Relaxed structures from a DFT study of the reaction H2(g) + CH3* → H* + CH4(g) (exchange with a surface group; the molecule's H atom bonds to the surface group's C atom, and the rest of the molecule stays on the surface) at a surface In atom on otherwise clean InP(111)A-2×2

They can include metastable forms and reference structures, such as a clean host or a free molecule. Learned potentials proposed many of the starting structures, and made any amorphous part.

A slab (CH15In45P48), relaxed in r2SCAN+rVV10 with the first 33 atoms held:
109
Lattice="14.4172 0 0 7.2086 12.4857 0 0 0 30" pbc="T T F"
H 7.209 0 6
H 3.604 2.081 6
H 10.813 2.081 6
H 14.417 4.162 6
H 3.604 6.243 6
H 10.813 6.243 6
H 7.209 8.324 6
H 10.813 10.405 6
H 18.022 10.405 6
P 0 0 7.43
P 7.209 0 7.43
P 3.604 2.081 7.43
P 10.813 2.081 7.43
P 7.209 4.162 7.43
P 14.417 4.162 7.43
P 3.604 6.243 7.43
P 10.813 6.243 7.43
P 7.209 8.324 7.43
P 14.417 8.324 7.43
P 10.813 10.405 7.43
P 18.022 10.405 7.43
In 2.403 0 8.28
In 9.611 0 8.28
In 6.007 2.081 8.28
In 13.216 2.081 8.28
In 2.403 4.162 8.28
In 9.611 4.162 8.28
In 6.007 6.243 8.28
In 13.216 6.243 8.28
In 9.611 8.324 8.28
In 16.82 8.324 8.28
In 6.007 10.405 8.28
In 13.216 10.405 8.28
P 9.607 0 10.8
P 5.967 2.033 10.834
P 13.184 2.132 10.834
P 2.402 4.162 10.799
P 9.668 4.161 10.835
P 13.187 6.203 10.83
P 5.979 6.291 10.837
P 9.609 8.323 10.799
P 16.877 8.327 10.836
P 5.978 10.351 10.834
P 13.181 10.452 10.837
P 9.667 12.483 10.836
In 8.387 2.102 11.621
In 15.605 2.061 11.627
In 4.826 4.164 11.644
In 8.399 6.223 11.638
In 15.607 6.264 11.627
In 12.031 8.324 11.647
In 8.398 10.42 11.634
In 15.601 10.385 11.634
In 19.245 12.481 11.623
In 12.019 4.173 11.802
In 4.806 8.32 11.815
In 12.012 12.483 11.817
P 1.206 2.089 14.185
P 8.389 2.069 14.176
P 4.806 4.161 14.198
P 15.626 6.241 14.181
P 8.421 6.25 14.192
P 11.981 8.287 14.2
P 8.417 10.383 14.192
P 15.61 10.413 14.191
P 19.21 12.477 14.182
P 12.029 4.185 14.325
P 4.805 8.32 14.341
P 12.006 12.48 14.342
In 10.786 2.075 15.007
In 7.229 4.172 15.04
In 14.395 8.319 15.003
In 7.212 12.477 14.991
In 7.24 -0.001 15.143
In 3.582 2.12 15.132
In 14.471 4.169 15.123
In 3.58 6.2 15.136
In 7.251 8.311 15.142
In 10.799 10.348 15.134
In 17.99 10.435 15.121
In 10.766 6.243 15.213
P 10.834 2.232 17.57
P 7.185 4.171 17.607
P 14.401 8.318 17.604
P 7.241 12.419 17.606
P 7.474 0.029 17.726
P 3.417 2.345 17.714
P 14.78 4.211 17.706
P 17.842 6.004 17.721
P 10.666 6.511 17.744
P 7.501 8.295 17.729
P 10.67 10.132 17.723
P 17.872 10.665 17.71
In 5.886 1.966 17.819
In 13.335 2.196 17.806
In 13.097 6.068 17.819
In 5.89 6.375 17.802
In 16.967 8.336 17.786
In 5.9 10.197 17.793
In 13.131 10.555 17.796
In 9.835 12.473 17.784
H 10.39 0.97 18.041
In 9.615 4.341 18.565
C 9.517 4.065 20.723
H 5.777 2.386 20.808
H 6.188 1.768 20.869
H 10.252 3.323 21.038
H 8.524 3.72 21.009
H 9.725 5.01 21.223

A slab (H11In45P48), relaxed in r2SCAN+rVV10 with the first 33 atoms held:
104
Lattice="14.4172 0 0 7.2086 12.4857 0 0 0 30" pbc="T T F"
H 7.209 0 6
H 3.604 2.081 6
H 10.813 2.081 6
H 14.417 4.162 6
H 3.604 6.243 6
H 10.813 6.243 6
H 7.209 8.324 6
H 10.813 10.405 6
H 18.022 10.405 6
P 0 0 7.43
P 7.209 0 7.43
P 3.604 2.081 7.43
P 10.813 2.081 7.43
P 7.209 4.162 7.43
P 14.417 4.162 7.43
P 3.604 6.243 7.43
P 10.813 6.243 7.43
P 7.209 8.324 7.43
P 14.417 8.324 7.43
P 10.813 10.405 7.43
P 18.022 10.405 7.43
In 2.403 0 8.28
In 9.611 0 8.28
In 6.007 2.081 8.28
In 13.216 2.081 8.28
In 2.403 4.162 8.28
In 9.611 4.162 8.28
In 6.007 6.243 8.28
In 13.216 6.243 8.28
In 9.611 8.324 8.28
In 16.82 8.324 8.28
In 6.007 10.405 8.28
In 13.216 10.405 8.28
P 2.459 0.002 10.836
P 9.608 0.001 10.801
P 5.971 2.037 10.833
P 13.187 2.134 10.834
P 9.671 4.162 10.834
P 16.819 4.164 10.799
P 13.19 6.203 10.83
P 5.976 6.297 10.836
P 9.607 8.33 10.8
P 16.875 8.32 10.837
P 5.979 10.354 10.832
P 13.186 10.459 10.835
In 8.39 2.103 11.622
In 15.608 2.064 11.636
In 4.825 4.167 11.636
In 8.398 6.225 11.625
In 15.606 6.258 11.645
In 12.034 8.329 11.629
In 8.397 10.429 11.643
In 15.606 10.382 11.633
In 19.247 12.484 11.618
In 4.805 0.002 11.814
In 12.023 4.174 11.802
In 19.219 8.327 11.816
P 8.412 2.074 14.182
P 15.62 2.101 14.19
P 4.781 4.163 14.193
P 15.601 6.203 14.196
P 8.413 6.255 14.184
P 12.005 8.335 14.182
P 8.407 10.412 14.198
P 15.627 10.407 14.19
P 19.22 12.466 14.173
P 4.807 0.005 14.338
P 12.026 4.193 14.325
P 4.807 8.316 14.341
In 14.413 0.03 15.036
In 10.823 2.06 15.008
In 7.197 4.166 14.994
In 14.421 8.308 15.003
In 3.571 2.113 15.141
In 17.976 6.208 15.132
In 10.789 6.298 15.126
In 7.258 8.33 15.135
In 10.787 10.373 15.133
In 18.005 10.431 15.134
In 14.464 12.484 15.122
In 14.44 4.128 15.21
P 10.932 2.185 17.57
P 7.126 4.164 17.608
P 14.414 8.312 17.603
P 7.223 12.478 17.605
P 7.509 0.003 17.71
P 3.433 2.322 17.728
P 14.726 4.172 17.742
P 17.851 5.997 17.724
P 10.671 6.586 17.708
P 7.528 8.304 17.719
P 10.688 10.135 17.714
P 17.911 10.657 17.719
In 5.881 1.886 17.795
In 9.641 4.329 17.809
In 13.121 6.053 17.824
In 5.878 6.442 17.791
In 16.99 8.338 17.8
In 5.964 10.251 17.813
In 13.149 10.54 17.784
In 9.781 12.456 17.805
H 10.078 1.158 18.045
In 13.366 2.18 18.549
H 13.197 1.995 20.268
